PPd8Zn2 in C2/m / DFT-PBEsol / cell volume per atom: 14.4 A^3/atom
CoRu2Sb in Fm-3m / SevenNet-0 (machine-learned potential) (remark: without LO-TO splitting) / highest Γ-point phonon frequency: 145 cm^-1
C2Cd2TaTi3 in P3m1, constrained to the Ti3TaIn2C2 lattice / DFT-PBEsol / elastic tensor component C33: 233.9 GPa / elastic tensor component C44: 57.74 GPa / Hill-averaged Poisson ratio: 0.257 / polycrystalline longitudinal elastic wave velocity vl: 5.394 km/s / isotropic aggregate VS: 3.087 km/s / ΘD (elastic): 416.2 K
BaO4Sr3 in Pm-3m / DFT-PBEsol / computed Eg (direct): 2.321 eV
cubic LaNiO3 / AM05+U / average DOS within approximately ±0.2 eV of the Fermi level: 0.213 states/eV per atom
As6In7N in R3m, ε_biax = -1.6% in the (0001) plane / DFT-PBEsol / strain energy per atom: 5.021 meV/atom / ⟨σ∥⟩ (tension positive): -1.897 GPa
FeNi4Zn3 in P4/mmm / DFT-r2SCAN / cell volume per atom: 11.6 A^3/atom
As2CuK5 in R-3m / MACE-MPA-0 (machine-learned potential) (remark: without LO-TO splitting) / highest Γ-point phonon frequency: 251 cm^-1
Ge2Si in I4/mmm, initial symmetry I4/mmm / SCAN / average DOS within approximately ±0.2 eV of the Fermi level: 0.402 states/eV per atom / average Fermi velocity: 12.21 10⁵ m/s
BaMnO4Pb in I4mm / DFT-HSE06 / computed Eg: 1.18 eV
MnPd8 in I4/mmm, ferromagnetic configuration / DFT-PBEsol / average DOS within approximately ±0.4 eV of the Fermi level: 1.308 states/eV per atom / near-EF spin polarization: 14.88 % / highest spin moment of any atom: 3.886 Bohr magnetons
CrF4Pb in C2/m / SevenNet-0 (machine-learned potential) / B0: 38 GPa
Mo3S2Te4 in P3m1 / r2SCAN+rVV10 / crystal density: 6.939 g/cm3 / mean distance to the closest neighbouring atom: 2.596 Å / lattice parameter a: 3.411 Å / c-axis lattice parameter: 20.48 Å / ⟨d⟩ from the Mo site to its 6 NNs: 2.636 Å
Fe2CoB2 in Immm / DFT-PBEsol / average DOS within approximately ±0.2 eV of the Fermi level: 0.764 states/eV per atom / near-EF spin polarization: -23.53 % / highest spin moment of any atom: 1.667 Bohr magnetons / magnetocrystalline anisotropy per atom (positive favours an easy axis over an easy plane): -0.053 meV/atom / MAE per unit volume (positive for easy-axis anisotropy): -1.018 MJ/m³ / orbital magnetic moment of the most magnetic element: 0.033 Bohr magnetons
Ta2CoIrSi2 in P-4m2 / DFT-r2SCAN (remark: doubtful) / CBM effective mass: 0.27 m0
Ge3SSe3Te2 in P3m1, ε_biax = -2.4% in the (0001) plane / r2SCAN+D3(BJ) / lattice parameter a: 3.524 Å / c-axis lattice parameter: 19.34 Å / crystal density: 5.924 g/cm3 / mean distance to the closest neighbouring atom: 2.576 Å / min. Ge–1NN distance: 2.451 Å / maximum first-shell Ge–neighbour separation r_max: 2.531 Å